Simulation summary

Sc3TiIn4 (space group I4/mmm), cell parameters taken from LuSc3In4 | DFT (LDA) | net spin moment: 0.1 μB/atom
Fe3Co4Ga (space group P4/mmm) | optB88-vdW | net spin moment: 1.8 μB/atom
Sr2CaRuO6 (space group I4/m) | DFT-PBEsol | net spin moment: 0.2 μB/atom
MnCo2Al3 (space group P4/mmm) | SOGGA | net spin moment: 0.3 μB/atom